Relaxed structures from a DFT study of these cases:
- an O vacancy with added 2 H near the interface of Si4O5N2 on Si(001)
- an O vacancy near the interface of Si4O5N2 on Si(001)

They can include metastable forms and reference structures, such as a clean host or a free molecule. Learned potentials proposed many of the starting structures, and made any amorphous part.

A periodic cell (H8N22O53Si154, charge +2), relaxed in r2SCAN:
237
Lattice="11.5491 0 0 0 11.5491 0 -0.5436 -0.5228 28.8671" pbc="T T T"
O 10.936 7.258 0.15
O 3.308 11.331 0.317
O 0.397 11.365 0.278
Si 9.304 3.827 0.549
Si 10.304 11.431 0.485
Si 2.191 3.59 0.646
H 4.982 6.044 0.634
Si 4.945 11.269 0.629
Si 4.462 7.52 0.676
Si 5.207 3.406 0.807
Si 9.53 7.457 1.044
Si 2.169 7.617 0.999
Si 1.842 11.379 1.103
O 5.573 8.019 1.749
Si 9.56 1.79 1.803
Si 1.752 5.537 2.008
Si 9.57 9.6 1.96
Si 5.493 1.532 2.107
Si 1.842 1.852 2.217
Si 5.514 5.225 2.242
Si 9.383 5.499 2.216
Si 5.544 9.62 2.277
Si 1.809 9.461 2.381
Si 7.59 1.726 3.256
Si 11.357 1.873 3.401
Si 11.39 5.569 3.449
Si 7.624 9.637 3.381
Si 3.593 5.595 3.516
Si 7.463 5.629 3.5
Si 11.339 9.47 3.529
Si 3.701 1.732 3.613
Si 3.698 9.545 3.723
Si 7.576 -0.07 4.807
Si 11.367 -0.082 4.783
Si 7.504 3.624 4.761
Si 11.352 7.513 4.825
Si 7.511 7.64 4.753
Si 3.708 3.681 4.913
Si 11.381 3.703 4.863
Si 3.694 7.527 4.904
Si 3.657 11.443 5.027
Si 1.681 -0.108 6.239
Si 9.475 -0.099 6.185
Si 1.748 3.697 6.239
Si 5.644 3.684 6.227
Si 9.428 3.708 6.182
Si 1.726 7.539 6.205
Si 9.421 7.546 6.169
Si 5.639 7.562 6.209
Si 5.659 11.429 6.219
Si 1.712 9.49 7.539
Si 9.447 9.498 7.524
Si 1.737 1.784 7.606
Si 5.624 1.769 7.596
Si 9.452 1.792 7.576
Si 1.746 5.634 7.592
Si 5.65 5.632 7.571
Si 9.422 5.636 7.559
Si 5.615 9.495 7.565
Si 3.682 1.759 8.927
Si 7.535 1.766 8.949
Si 3.698 5.639 8.929
Si 11.357 5.636 8.941
Si 3.647 9.505 8.881
Si 7.538 9.5 8.92
Si 11.362 9.498 8.912
Si 11.371 1.786 8.955
Si 7.536 5.636 8.965
Si 3.659 -0.16 10.292
Si 7.522 -0.151 10.329
Si -0.171 -0.15 10.318
Si -0.173 3.697 10.3
Si 3.686 3.682 10.27
Si 7.522 3.686 10.286
Si -0.172 7.597 10.28
Si 3.661 7.604 10.263
Si 7.532 7.592 10.29
Si 9.438 3.647 11.625
Si 1.771 3.663 11.644
Si 5.598 3.69 11.639
Si 9.464 7.615 11.636
Si 5.583 7.668 11.619
Si 1.764 -0.161 11.696
Si 5.563 -0.152 11.671
Si 9.457 -0.145 11.688
Si 1.748 7.567 11.663
Si 9.481 5.619 12.847
Si 5.535 5.702 12.855
Si 5.561 1.764 13.026
Si 1.753 5.593 12.968
Si 1.746 1.762 13.07
Si 9.443 1.766 13.065
Si 1.803 9.47 13.086
Si 5.614 9.531 13.119
Si 9.448 9.503 13.081
Si 7.515 5.779 14.048
Si -0.216 5.441 14.256
Si 3.69 5.678 14.315
Si 7.478 1.728 14.389
Si 3.673 1.818 14.448
Si -0.153 9.426 14.405
Si -0.184 1.714 14.451
Si 3.711 9.468 14.535
Si 7.554 9.634 14.521
Si 7.323 3.862 15.292
Si -0.128 7.368 15.531
Si 7.523 7.556 15.594
Si -0.185 -0.234 15.817
Si 3.735 -0.094 15.829
Si -0.267 3.617 15.846
Si 3.607 3.814 15.755
Si 3.726 7.48 15.876
Si 7.618 -0.009 16.068
Si 9.06 3.858 16.756
Si 5.619 4.45 16.808
Si 9.48 7.089 16.774
Si 5.77 6.804 16.948
Si 1.679 6.883 16.934
Si 1.746 0.18 17.034
H 1.728 1.679 17.049
Si 1.7 4.376 17.076
Si 5.578 -0.037 17.328
N 9.275 5.432 17.409
Si 9.677 -0.039 17.482
O 8.299 2.764 17.796
O 1.362 7.848 18.235
O 5.358 10.114 18.227
O 6.035 3.96 18.356
N 9.765 7.634 18.418
O 10.239 1.115 18.541
N 5.649 1.345 18.453
O 6.261 6.984 18.511
O 9.467 10.237 18.47
Si 6.896 2.607 18.622
O 1.982 3.715 18.563
Si 9.69 6.006 18.942
Si 1.84 -0.053 19.369
Si 9.38 8.936 19.423
O 11.119 5.433 19.454
N 3.554 -0.103 19.638
O 3.407 8.666 19.579
Si 4.419 9.939 19.566
Si 1.798 8.375 19.692
Si 4.535 1.32 19.811
Si 7.122 7.065 19.879
Si 10.865 1.321 20.04
N 1.041 1.488 19.962
Si 1.917 3.039 20.039
N 7.792 8.663 20.02
O 7.392 2.332 20.133
N 8.467 5.921 20.12
N 1.177 9.991 20.063
N 3.477 2.526 20.594
O 1.342 7.101 20.685
O 7.553 -0.297 20.815
Si 0.437 5.698 20.804
O 10.358 9.025 20.772
O 5.404 9.702 20.831
O 10.604 0.001 20.935
O 10.138 2.506 20.891
H 6.143 6.837 20.945
O 1.314 4.295 20.985
Si 7.01 9.749 21.064
Si 7.038 1.187 21.248
Si -0.113 10.191 21.181
N 5.359 1.155 21.373
Si 8.999 5.632 21.713
N 10.73 5.867 22.015
H 2.883 0.531 22.121
Si 3.869 1.615 22.089
O 8.616 4.154 22.244
Si 9.245 2.667 22.253
O 7.993 1.648 22.473
O 8.101 6.669 22.589
O 7.318 9.272 22.608
O 0.528 10.345 22.685
Si 7.229 7.815 23.293
O 5.635 7.429 23.358
O 10.175 2.451 23.556
O 3.939 2.043 23.677
H 1.265 4.754 23.672
Si 10.953 6.167 23.687
O 10.787 7.75 24.057
Si 0.995 10.878 24.159
N 0.853 5.459 24.271
O 3.211 8.109 24.349
O 2.504 -0.087 24.4
H 7.198 4.277 24.41
O 9.667 5.538 24.488
O 0.04 0.538 24.633
Si 4.693 7.534 24.654
Si 3.568 1.024 24.923
Si 10.476 1.66 24.919
N 7.816 7.744 24.92
N 7.13 4.948 25.166
N 0.866 9.482 25.152
Si 8.396 6.109 25.296
Si 10.892 8.749 25.331
O 4.894 0.243 25.444
O 4.599 6.041 25.366
O 9.766 9.901 25.434
O 9.188 0.925 25.586
Si 2.169 8.487 25.557
N 5.369 8.604 25.824
Si 1.331 5.529 25.916
O 10.99 2.762 25.977
Si 5.708 5.081 26.049
Si 7.054 8.843 26.014
N 7.261 10.554 26.029
O 3.041 1.923 26.176
O 1.794 7.05 26.205
Si 8.895 11.022 26.231
O 2.482 4.464 26.332
Si 5.911 -0.106 26.664
O 10.851 7.889 26.703
O 2.931 9.298 26.732
N 5.095 3.673 26.768
N 8.846 6.14 26.947
Si 3.381 3.292 26.991
N 0.003 5.233 26.982
Si 4.446 9.064 27.174
O 6.433 1.274 27.349
Si -0.385 3.593 27.333
O 6.223 6.08 27.426
Si 10.465 6.481 27.407
O 7.412 8.378 27.551
H 5.461 6.734 27.654
O 9.212 11.016 27.827
Si 6.089 2.76 27.915
N 5.099 10.478 27.897
Si 7.711 6.841 27.984
O 4.439 7.692 28.132
O 0.762 2.827 28.168
O 9.926 3.596 28.343
O 7.457 3.461 28.412
H 1.231 7.322 28.467
N 3.204 3.127 28.733

A periodic cell (H8N22O53Si154), relaxed in r2SCAN:
237
Lattice="11.5491 0 0 0 11.5491 0 -0.5436 -0.5228 28.8671" pbc="T T T"
O 10.943 7.341 0.173
O 0.408 11.316 0.302
O 3.32 11.286 0.309
Si 10.316 11.421 0.51
Si 9.318 3.879 0.568
Si 4.968 11.285 0.59
Si 2.194 3.56 0.677
Si 5.207 3.431 0.855
Si 4.697 6.918 0.999
Si 9.497 7.485 1.017
Si 2.407 7.449 1.109
Si 1.865 11.292 1.112
O 5.886 8.037 1.32
Si 9.574 1.798 1.804
Si 5.623 9.503 2.047
Si 9.579 9.586 1.992
Si 5.488 1.519 2.085
Si 1.775 5.442 2.12
Si 1.859 1.776 2.216
Si 9.367 5.534 2.236
Si 5.454 5.22 2.328
Si 1.848 9.34 2.344
Si 7.586 1.692 3.251
Si 11.373 1.818 3.405
Si 7.598 9.577 3.355
Si 7.437 5.542 3.535
Si 11.372 5.51 3.475
Si 11.381 9.404 3.512
Si 3.715 1.644 3.622
Si 3.794 9.384 3.601
Si 3.579 5.377 3.671
Si 7.512 7.577 4.745
Si 7.528 3.57 4.793
Si 11.361 7.459 4.833
Si 7.577 11.421 4.782
Si 11.392 11.396 4.773
Si 11.372 3.636 4.886
Si 3.7 7.414 4.889
Si 3.709 11.289 4.949
Si 3.665 3.523 5.031
Si 9.43 3.619 6.211
Si 1.741 7.477 6.204
Si 5.641 7.498 6.205
Si 9.42 7.491 6.165
Si 1.73 11.347 6.199
Si 5.67 11.362 6.206
Si 9.484 11.379 6.164
Si 1.712 3.585 6.303
Si 5.653 3.598 6.254
Si 1.719 9.423 7.537
Si 9.452 9.438 7.521
Si 1.73 1.665 7.624
Si 5.635 1.688 7.608
Si 9.464 1.704 7.588
Si 1.748 5.566 7.594
Si 5.653 5.568 7.571
Si 9.428 5.574 7.555
Si 5.623 9.432 7.559
Si 3.686 1.695 8.932
Si 3.701 5.584 8.93
Si 11.36 5.581 8.941
Si 7.543 9.444 8.919
Si 11.367 9.442 8.91
Si 3.655 9.453 8.879
Si 7.544 1.69 8.958
Si 11.373 1.685 8.973
Si 7.54 5.58 8.962
Si -0.165 3.63 10.288
Si 3.689 3.626 10.267
Si 7.527 3.626 10.279
Si -0.169 7.543 10.28
Si 7.537 7.538 10.289
Si 3.664 7.554 10.262
Si -0.174 11.324 10.344
Si 3.663 11.333 10.301
Si 7.527 11.334 10.342
Si 1.774 3.616 11.64
Si 5.603 3.644 11.634
Si 9.446 3.597 11.617
Si 5.586 7.625 11.618
Si 9.468 7.571 11.638
Si 1.768 -0.211 11.706
Si 5.566 -0.2 11.679
Si 9.455 -0.203 11.705
Si 1.751 7.525 11.663
Si 9.485 5.573 12.841
Si 5.539 5.658 12.851
Si 5.564 1.725 13.028
Si 1.756 5.55 12.965
Si 1.747 1.722 13.071
Si 9.444 1.724 13.066
Si 1.806 9.426 13.095
Si 5.616 9.488 13.125
Si 9.448 9.454 13.095
Si 7.519 5.745 14.043
Si -0.214 5.411 14.254
Si 3.694 5.645 14.313
Si 7.481 1.701 14.393
Si 3.674 1.788 14.447
Si -0.151 9.394 14.413
Si -0.184 1.686 14.451
Si 3.714 9.434 14.542
Si 7.554 9.599 14.53
Si 7.326 3.837 15.296
Si -0.128 7.338 15.535
Si 7.527 7.521 15.593
Si -0.183 -0.257 15.819
Si 3.736 -0.12 15.83
Si -0.27 3.593 15.844
Si 3.606 3.785 15.757
Si 3.73 7.449 15.879
Si 7.619 -0.032 16.071
Si 9.062 3.847 16.762
Si 5.616 4.43 16.804
Si 9.483 7.069 16.782
Si 1.68 6.864 16.938
Si 1.747 0.168 17.033
H 1.731 1.667 17.034
Si 5.775 6.782 16.952
Si 1.694 4.36 17.069
Si 5.578 -0.05 17.329
N 9.279 5.417 17.428
Si 9.681 -0.043 17.481
O 8.295 2.751 17.794
O 1.368 7.835 18.236
O 5.35 10.105 18.229
N 5.647 1.336 18.449
O 6.031 3.949 18.355
N 9.763 7.631 18.421
O 10.239 1.128 18.525
O 6.272 6.972 18.511
O 9.478 10.236 18.472
Si 6.893 2.597 18.621
O 1.963 3.711 18.56
Si 9.686 6.005 18.96
Si 1.834 -0.049 19.369
Si 9.381 8.936 19.428
O 11.115 5.439 19.477
N 3.549 -0.101 19.636
O 3.4 8.669 19.584
Si 4.413 9.94 19.571
Si 1.79 8.375 19.694
Si 4.531 1.322 19.808
Si 7.122 7.072 19.89
Si 10.851 1.334 20.035
N 1.031 1.491 19.963
Si 1.907 3.043 20.039
N 7.787 8.675 20.013
N 1.166 9.993 20.05
O 7.393 2.339 20.129
N 8.468 5.936 20.136
N 3.474 2.537 20.57
O 1.337 7.106 20.69
O 7.541 -0.282 20.798
Si 0.428 5.705 20.832
O 10.36 9.03 20.775
O 5.401 9.71 20.83
O 10.568 -0.001 20.892
O 10.134 2.514 20.898
H 6.13 6.851 20.942
O 1.31 4.299 20.987
Si 7.008 9.762 21.066
Si 7.037 1.2 21.25
Si -0.12 10.214 21.175
N 5.357 1.178 21.366
Si 8.995 5.664 21.743
N 10.73 5.886 22.043
H 2.9 0.555 22.11
Si 3.868 1.653 22.083
O 8.599 4.176 22.231
Si 9.239 2.696 22.266
O 7.996 1.659 22.468
O 8.092 6.72 22.577
O 7.324 9.306 22.602
O 0.543 10.454 22.647
O 5.636 7.463 23.347
Si 7.224 7.856 23.318
O 3.913 2.14 23.64
O 10.159 2.511 23.571
Si 10.94 6.214 23.726
H 1.251 4.806 23.756
O 10.752 7.801 24.058
Si 0.994 10.97 24.144
N 0.857 5.551 24.316
O 3.208 8.151 24.298
O 2.495 0.029 24.378
H 7.074 4.422 24.424
O 9.635 5.586 24.487
O 0.038 0.625 24.619
Si 4.698 7.608 24.657
Si 3.566 1.137 24.917
N 7.819 7.821 24.927
Si 10.49 1.75 24.953
N 0.838 9.547 25.072
N 7.1 5.043 25.221
Si 8.382 6.17 25.338
Si 10.877 8.819 25.323
O 4.929 0.391 25.386
O 4.603 6.152 25.408
O 9.767 9.987 25.419
Si 2.172 8.597 25.492
O 9.227 1.012 25.65
N 5.371 8.774 25.731
O 11.029 2.872 25.971
Si 1.35 5.651 25.971
Si 7.047 8.94 26.015
N 7.278 10.663 26.019
O 3.043 2.045 26.154
Si 5.719 5.253 26.197
O 1.802 7.189 26.21
Si 8.909 -0.456 26.255
O 2.477 4.563 26.385
O 2.92 9.611 26.499
Si 5.943 0.051 26.626
O 10.869 7.987 26.709
N 5.09 3.786 26.821
Si 3.394 3.389 27.032
N 0.005 5.334 27.008
N 8.857 6.251 26.965
Si 4.396 9.309 27.035
O 6.49 1.421 27.294
Si -0.373 3.688 27.352
Si 10.462 6.586 27.433
O 6.247 6.175 27.473
O 7.412 8.481 27.543
H 4.917 7.389 27.837
N 5.075 10.678 27.82
O 9.238 11.034 27.845
Si 6.083 2.864 27.948
Si 7.635 6.912 27.978
O 4.203 8.029 28.002
O 0.746 2.891 28.194
O 9.911 3.65 28.327
O 7.454 3.538 28.476
H 4.132 5.755 28.533
H 1.466 7.037 28.562
N 3.197 3.111 28.757

A periodic cell (H8N22O53Si154), relaxed in r2SCAN:
237
Lattice="11.5491 0 0 0 11.5491 0 -0.5436 -0.5228 28.8671" pbc="T T T"
H 4.569 6.286 0.199
O 10.845 7.218 0.153
O 3.172 11.517 0.181
O 0.348 11.418 0.281
Si 4.274 7.713 0.444
Si 4.796 11.34 0.513
Si 10.262 11.439 0.52
Si 9.314 3.846 0.57
Si 2.229 3.669 0.652
Si 5.279 3.554 0.832
Si 2.026 7.725 0.917
Si 9.429 7.45 1.015
Si 1.791 11.466 1.089
H 6.187 6.633 1.542
Si 9.538 1.792 1.828
Si 5.094 9.379 1.851
Si 5.483 1.578 2.026
Si 1.798 5.633 1.984
Si 9.686 9.553 1.994
Si 1.827 1.917 2.223
O 6.701 9.36 2.165
Si 5.738 5.408 2.257
Si 9.385 5.507 2.253
Si 1.8 9.513 2.36
Si 7.565 1.64 3.253
Si 11.35 1.869 3.415
Si 11.434 5.557 3.427
Si 7.797 9.437 3.387
Si 3.702 5.626 3.45
Si 3.722 1.734 3.573
Si 11.402 9.465 3.565
Si 7.566 5.428 3.68
Si 3.693 9.466 3.679
Si 7.596 7.504 4.817
Si 11.401 7.483 4.832
Si 7.566 11.347 4.757
Si 11.377 11.458 4.798
Si 7.583 3.462 4.867
Si 3.743 3.701 4.854
Si 11.403 3.698 4.871
Si 3.716 7.486 4.907
Si 3.694 11.404 4.949
Si 5.656 3.634 6.226
Si 9.49 3.619 6.245
Si 1.798 3.672 6.211
Si 1.764 7.501 6.22
Si 5.673 7.52 6.208
Si 9.491 7.493 6.215
Si 1.729 11.408 6.206
Si 5.668 11.377 6.194
Si 9.469 11.394 6.17
Si 1.742 9.466 7.53
Si 9.481 9.46 7.536
Si 5.634 1.717 7.583
Si 9.493 1.711 7.607
Si 1.776 1.752 7.58
Si 1.774 5.591 7.593
Si 5.669 5.588 7.567
Si 9.463 5.575 7.586
Si 5.636 9.454 7.557
Si 3.703 1.717 8.926
Si 7.549 1.729 8.942
Si 3.722 5.6 8.932
Si -0.152 9.472 8.915
Si 3.671 9.471 8.878
Si 7.559 9.47 8.915
Si -0.128 1.72 8.956
Si -0.155 5.587 8.955
Si 7.556 5.603 8.964
Si 7.54 -0.181 10.328
Si -0.145 3.643 10.298
Si 3.706 3.643 10.268
Si 7.536 3.651 10.28
Si -0.146 7.563 10.276
Si 3.678 7.572 10.261
Si 7.548 7.563 10.286
Si -0.132 11.358 10.335
Si 3.677 11.354 10.295
Si 1.793 3.626 11.645
Si 9.457 3.614 11.614
Si 5.615 3.662 11.638
Si 5.599 7.643 11.617
Si 9.484 7.59 11.629
Si 1.792 -0.196 11.711
Si 5.582 -0.179 11.671
Si 9.478 -0.171 11.684
Si 1.767 7.54 11.665
Si 9.496 5.592 12.834
Si 5.549 5.676 12.851
Si 5.575 1.74 13.027
Si 1.768 5.563 12.964
Si 1.764 1.734 13.076
Si 9.456 1.741 13.062
Si 1.821 9.439 13.096
Si 5.627 9.507 13.12
Si 9.464 9.48 13.077
Si 7.532 5.758 14.038
Si -0.205 5.422 14.249
Si 3.703 5.658 14.313
Si -0.173 1.696 14.449
Si 7.492 1.711 14.389
Si -0.141 9.409 14.407
Si 3.687 1.8 14.45
Si 3.726 9.447 14.541
Si 7.569 9.617 14.519
Si 7.334 3.847 15.289
Si -0.121 7.349 15.528
Si 7.536 7.536 15.583
Si -0.18 -0.246 15.818
Si 3.74 -0.11 15.83
Si -0.263 3.603 15.842
Si 3.615 3.797 15.757
Si 3.736 7.461 15.877
Si 7.623 -0.022 16.069
Si 9.066 3.852 16.757
Si 5.625 4.44 16.8
Si 9.488 7.077 16.774
Si 5.782 6.792 16.94
Si 1.685 6.872 16.934
Si 1.749 0.173 17.034
H 1.736 1.672 17.039
Si 1.701 4.367 17.07
Si 5.579 -0.042 17.328
N 9.282 5.424 17.414
Si 9.681 -0.036 17.481
O 8.297 2.759 17.792
O 1.364 7.84 18.232
O 5.352 10.11 18.224
N 5.645 1.343 18.448
O 6.037 3.956 18.352
N 9.764 7.634 18.413
O 10.235 1.13 18.532
O 6.275 6.979 18.498
O 9.476 10.237 18.466
Si 6.895 2.602 18.62
O 1.968 3.711 18.56
Si 9.687 6.007 18.949
Si 1.832 -0.049 19.369
Si 9.377 8.937 19.421
O 11.116 5.439 19.464
N 3.548 -0.1 19.63
O 3.398 8.669 19.574
Si 4.411 9.941 19.564
Si 1.789 8.376 19.691
Si 4.528 1.323 19.81
Si 7.121 7.07 19.88
Si 10.849 1.33 20.042
N 1.028 1.49 19.963
Si 1.905 3.042 20.039
N 7.785 8.673 20.006
O 7.393 2.333 20.127
N 8.465 5.93 20.12
N 1.166 9.993 20.05
N 3.467 2.531 20.577
O 1.334 7.105 20.684
O 7.537 -0.288 20.797
Si 0.423 5.704 20.823
O 10.357 9.024 20.767
O 5.397 9.707 20.822
O 10.568 -0.007 20.894
O 10.136 2.506 20.914
H 6.125 6.844 20.926
O 1.306 4.299 20.983
Si 7.003 9.755 21.062
Si 7.032 1.194 21.247
Si -0.124 10.204 21.174
N 5.353 1.175 21.367
Si 8.988 5.654 21.727
N 10.721 5.879 22.029
H 2.901 0.526 22.105
Si 3.859 1.635 22.087
O 8.591 4.167 22.22
Si 9.23 2.687 22.274
O 7.987 1.651 22.469
O 8.076 6.705 22.557
O 7.31 9.29 22.596
O 0.527 10.424 22.652
O 5.616 7.439 23.322
Si 7.203 7.836 23.303
O 3.884 2.115 23.647
O 10.132 2.498 23.593
H 1.264 4.821 23.72
Si 10.922 6.198 23.715
O 10.729 7.784 24.05
Si 0.958 10.939 24.155
H 6.995 4.462 24.324
N 0.836 5.527 24.304
O 3.173 8.099 24.278
O 2.452 0.012 24.384
O 9.62 5.563 24.47
O -0.016 0.582 24.621
Si 4.671 7.562 24.633
Si 3.532 1.111 24.923
N 7.801 7.788 24.909
Si 10.444 1.711 24.965
N 0.808 9.514 25.083
N 7.07 5.01 25.17
Si 8.35 6.13 25.31
Si 10.841 8.788 25.328
O 4.888 0.351 25.381
O 4.582 6.1 25.368
O 9.737 9.958 25.444
Si 2.145 8.554 25.478
O 9.174 0.974 25.652
N 5.342 8.725 25.706
O 10.986 2.812 26.003
Si 1.33 5.618 25.957
Si 7.013 8.886 26.002
N 7.233 10.611 26.019
O 3.013 2.015 26.167
Si 5.699 5.215 26.171
O 1.773 7.154 26.214
Si 8.857 11.057 26.266
O 2.474 4.548 26.37
O 2.908 9.543 26.49
Si 5.888 -0.016 26.623
O 10.809 7.934 26.701
N 5.087 3.726 26.762
N 8.807 6.185 26.943
Si 3.394 3.371 27.014
N -0.017 5.296 26.992
Si 4.379 9.201 27.033
O 6.424 1.348 27.314
Si -0.364 3.651 27.36
Si 10.405 6.521 27.409
O 6.229 6.038 27.489
O 7.363 8.41 27.525
N 5.019 10.598 27.812
Si 6.101 2.837 27.899
O 4.202 7.892 27.923
O 9.157 11.012 27.864
Si 7.572 6.84 27.955
O 0.826 2.904 28.151
O 7.52 3.452 28.38
O 9.988 3.601 28.416
H 0.869 7.518 28.49
N 3.245 3.177 28.76

A periodic cell (H8N22O53Si154), relaxed in r2SCAN:
237
Lattice="11.5491 0 0 0 11.5491 0 -0.5436 -0.5228 28.8671" pbc="T T T"
Si 4.63 0.064 0.06
O 10.889 7.251 0.183
Si 4.484 7.356 0.277
O 0.263 11.473 0.284
Si 4.968 2.309 0.456
Si 10.177 11.448 0.501
Si 9.199 3.799 0.59
Si 2.182 3.576 0.737
Si 9.447 7.469 1.014
Si 2.29 7.641 0.999
Si 1.749 11.394 0.995
O 5.618 6.928 1.375
H 5.677 4.371 1.536
Si 9.555 1.821 1.881
Si 1.856 5.585 2.049
Si 9.524 9.612 1.956
Si 9.385 5.531 2.228
Si 5.483 10.671 2.159
Si 1.89 1.817 2.266
Si 1.809 9.502 2.307
Si 5.633 5.608 2.366
Si 5.597 1.517 2.571
Si 7.503 9.77 3.238
Si 11.393 1.887 3.431
Si 11.43 5.607 3.418
Si 7.706 1.888 3.475
Si 11.343 9.521 3.491
Si 3.653 5.666 3.595
Si 7.556 5.697 3.649
Si 3.754 9.732 3.557
Si 3.66 1.866 3.789
Si 7.523 7.787 4.729
Si 11.374 -0.062 4.805
Si 7.611 -0.038 4.833
Si 11.375 7.569 4.795
Si 3.744 7.696 4.819
Si 7.592 3.753 4.932
Si 11.412 3.759 4.87
Si 3.687 3.821 5.028
Si 3.641 -0.061 5.066
Si 5.671 -0.069 6.226
Si 9.497 -0.072 6.223
Si 1.77 7.651 6.156
Si 5.654 7.655 6.188
Si 9.444 7.659 6.152
Si 1.675 -0.065 6.278
Si 1.737 3.778 6.305
Si 5.66 3.75 6.291
Si 9.51 3.778 6.273
Si 1.737 1.84 7.633
Si 5.638 1.813 7.617
Si 9.488 1.833 7.61
Si 1.761 5.748 7.589
Si 5.658 5.725 7.577
Si 9.455 5.744 7.572
Si 1.717 9.54 7.567
Si 9.488 9.55 7.571
Si 5.636 9.555 7.58
Si 3.692 1.804 8.941
Si 3.708 5.71 8.936
Si 7.558 9.548 8.936
Si 3.664 9.553 8.893
Si -0.157 1.825 8.995
Si 7.554 1.81 8.962
Si -0.166 5.741 8.957
Si 7.553 5.707 8.963
Si -0.16 9.547 8.96
Si 3.672 -0.115 10.306
Si 7.541 -0.105 10.344
Si 3.696 3.738 10.267
Si 7.534 3.744 10.279
Si -0.157 3.768 10.295
Si 7.548 7.644 10.307
Si -0.151 7.658 10.33
Si 3.674 7.66 10.284
Si -0.147 -0.103 10.358
Si 1.784 3.711 11.646
Si 5.61 3.737 11.636
Si 9.451 3.7 11.619
Si 5.598 7.71 11.633
Si 1.788 -0.124 11.721
Si 5.579 -0.115 11.679
Si 9.47 -0.107 11.707
Si 1.771 7.613 11.694
Si 9.473 7.66 11.66
Si 5.548 5.739 12.863
Si 9.487 5.659 12.857
Si 5.574 1.805 13.025
Si 1.771 5.63 12.984
Si 1.761 1.806 13.075
Si 9.455 1.814 13.064
Si 1.822 9.51 13.113
Si 9.459 9.543 13.1
Si 5.627 9.569 13.131
Si 7.524 5.806 14.06
Si -0.206 5.474 14.257
Si 3.709 5.705 14.33
Si -0.174 1.743 14.449
Si 7.491 1.761 14.39
Si -0.142 9.459 14.418
Si 3.689 1.851 14.451
Si 7.565 9.658 14.533
Si 3.729 9.493 14.551
Si 7.33 3.888 15.302
Si -0.121 7.398 15.535
Si 7.531 7.58 15.606
Si -0.184 -0.202 15.827
Si 3.744 -0.066 15.829
Si -0.259 3.642 15.836
Si 3.625 3.837 15.766
Si 3.74 7.503 15.894
Si 7.629 0.014 16.066
Si 9.075 3.877 16.752
Si 5.634 4.462 16.83
Si 9.491 7.109 16.779
Si 1.685 6.898 16.933
Si 1.753 0.197 17.034
Si 5.783 6.816 16.96
H 1.738 1.695 17.064
Si 1.702 4.395 17.062
Si 5.59 -0.027 17.316
N 9.302 5.449 17.402
Si 9.676 -0.027 17.497
O 8.322 2.782 17.796
O 1.352 7.842 18.243
O 5.375 10.118 18.209
N 5.667 1.353 18.438
O 6.061 3.961 18.374
N 9.771 7.644 18.423
O 1.963 3.721 18.544
O 6.283 6.987 18.518
O 9.453 10.243 18.477
O 10.235 1.119 18.563
Si 6.923 2.603 18.627
Si 9.711 6.012 18.942
Si 1.85 -0.055 19.365
Si 9.377 8.939 19.434
O 11.141 5.449 19.457
O 3.412 8.665 19.545
Si 4.428 9.936 19.543
N 3.569 -0.103 19.608
Si 1.805 8.37 19.694
Si 4.549 1.323 19.788
Si 7.142 7.043 19.893
N 1.048 1.483 19.958
Si 1.915 3.039 20.017
N 7.797 8.649 20.038
Si 10.874 1.313 20.06
O 7.432 2.284 20.123
N 8.486 5.894 20.106
N 1.19 9.988 20.059
N 3.48 2.53 20.541
O 1.354 7.099 20.692
Si 0.446 5.693 20.824
O 10.37 9.016 20.767
O 5.395 9.689 20.813
O 7.542 -0.331 20.863
O 10.616 -0.017 20.936
O 10.164 2.486 20.932
H 6.147 6.801 20.936
O 1.324 4.286 20.972
Si 6.994 9.713 21.095
Si -0.098 10.175 21.187
Si 7.047 1.17 21.264
N 5.362 1.182 21.355
Si 9.012 5.598 21.709
Si 3.847 1.633 22.043
N 10.737 5.829 22.028
H 2.906 0.509 22.053
O 8.621 4.118 22.227
Si 9.265 2.643 22.297
O 8.006 1.626 22.485
O 8.102 6.648 22.529
O 7.25 9.2 22.624
O 0.543 10.308 22.677
Si 7.207 7.728 23.303
O 5.638 7.264 23.354
O 3.804 2.122 23.598
O 10.196 2.427 23.599
Si 10.924 6.069 23.729
H 1.074 4.481 23.763
O 10.815 7.647 24.119
Si 1.024 10.817 24.165
O 2.531 -0.128 24.344
N 0.791 5.29 24.3
O 3.215 7.939 24.293
H 7.016 4.311 24.423
O 9.6 5.455 24.464
O 0.075 0.49 24.626
Si 4.695 7.372 24.664
Si 3.579 1.027 24.822
N 7.837 7.667 24.893
Si 10.515 1.609 24.959
O 5.011 0.321 25.095
N 0.903 9.399 25.117
N 7.086 4.878 25.257
Si 8.36 6.02 25.342
O 4.576 5.923 25.42
Si 10.923 8.685 25.37
Si 2.177 8.337 25.496
O 9.822 9.857 25.47
O 9.223 0.86 25.577
N 5.381 8.496 25.765
N 7.281 10.475 25.872
O 11.057 2.671 26.045
Si 1.264 5.393 25.953
Si 7.057 8.764 25.97
O 3.101 1.825 26.149
O 1.731 6.921 26.14
Si 8.884 10.963 26.217
Si 5.71 5.078 26.256
Si 5.953 -0.084 26.366
O 2.382 4.305 26.395
O 2.951 9.094 26.67
O 10.886 7.867 26.759
N 5.059 3.614 26.873
O 6.603 1.274 26.999
Si 3.372 3.191 27.032
N -0.077 5.173 27.022
N 8.83 6.144 26.968
Si 4.489 9.042 27.099
Si -0.503 3.549 27.403
Si 10.428 6.468 27.448
O 6.248 5.987 27.515
O 7.422 8.371 27.509
N 4.98 10.615 27.52
O 9.084 10.998 27.834
Si 6.022 2.532 27.871
Si 7.592 6.802 27.972
O 9.649 3.503 28.191
H 3.751 5.736 28.169
O 0.544 2.868 28.414
O 4.585 8.14 28.432
H 1.151 7.274 28.526
N 3.13 2.863 28.74
O 7.209 3.282 28.683
O 2.458 10.784 28.795
